DFT results

[ωB97M-V//r2SCAN+rVV10] a-SiO2 slab with 4.1 surface OH per nm², tris(tert-butoxy)(hydroxy)silane adsorbed on a full inhibitor layer of (dimethylamino)trimethylsilane (bound by SiMe3(NMe2) + H* → SiC3H9* + C2H7N; 2.8 per nm²), less one molecule per cell,, supercell area of 1.45 nm² (remark: not checked against measurements; one patch of a glass that a learned potential made; the slab has a lower form): adsorption energy of the intact molecule, negative when bound = -1.03 eV
[rev-vdW-DF2//r2SCAN+rVV10] clean W(110), dimethylbis(methylcyclopentadienyl)hafnium adsorbed on a full inhibitor layer of aniline (bound by aniline → C6H6N* + ½ H2; 2.7 per nm²), supercell area of 1.48 nm² (remark: not checked against measurements): adsorption energy of the intact molecule, negative when bound = -0.75 eV
[r2SCAN+rVV10] clean C54-TiSi2(001), tetrakis(dimethylamido)hafnium adsorbed on a full inhibitor layer of acetic acid (bound by AcOH → C2H3O2* + H*; 3.2 per nm²), less one molecule per cell,, supercell area of 1.57 nm² (remark: not checked against measurements; the slab has a lower form): adsorption energy of the intact molecule, negative when bound = -2.31 eV
[r2SCAN+rVV10] HfO2 (amorphous, 6.7 surface F per nm²), methoxo(methyl)bis(methylcyclopentadienyl)hafnium adsorbed, supercell area of 1.19 nm² (remark: not checked against measurements; one patch of a glass that a learned potential made; the slab has a lower form): adsorption energy of the intact molecule, negative when bound = -2.00 eV
[r2SCAN+rVV10] bare Ru(0001), tetrakis(ethylmethylamido)hafnium adsorbed on a full inhibitor layer of pyridine (bound by pyridine → pyridine*; 2.5 per nm²), 1.57 nm² cell (remark: not checked against measurements): adsorption energy of the intact molecule, negative when bound = -1.06 eV
[r2SCAN+rVV10] non-crystalline Si3N4 with 4.3 surface NH2 and 4.3 surface NH per square nanometer, bis(cyclopentadienyl)nickel adsorbed, supercell area of 1.16 nm² (remark: not checked against measurements; one patch of a glass that a learned potential made; the slab has a lower form): adsorption energy of the intact molecule, negative when bound = -0.72 eV
[optB88-vdW//r2SCAN+rVV10] native oxide of Co metal (wurtzite CoO(0001) model, 5.7 bridging OH groups per nm²), H2O adsorbed on a full inhibitor layer of (dimethylamino)trimethylsilane (bound by SiMe3(NMe2) + H* → SiC3H9* + C2H7N; 2.8 per nm²), supercell area of 1.40 nm² (remark: r2SCAN+rVV10 missed its lab check on layers' densities and losses; includes a rearrangement of the surface; this method nearly closes the oxide's gap): adsorption energy of the intact molecule, negative when bound = -0.49 eV
[rev-vdW-DF2//r2SCAN+rVV10] bare Co(0001), HfCl4 adsorbed on a full inhibitor layer of trimethoxy(propyl)silane (bound by Si(nPr)(OMe)3 → SiC6H15O3* + ½ H2; 1.4 per nm²), 1.47 nm² cell (remark: not checked against measurements; the inhibitors move aside, over an unknown barrier): adsorption energy of the intact molecule, negative when bound = -2.14 eV